DFT (PBE) run on ordered Hf₀.₄Zr₀.₆N (R3̄m, no. 166), (0001)-plane biaxial strain: +3%, cell clamped out of plane finished: avg. NN distance r_NN = 2.316 Å, d_min(Zr–first shell) = 2.335 Å, distance from zirconium to the furthest atom in its first coordination sphere = 2.370 Å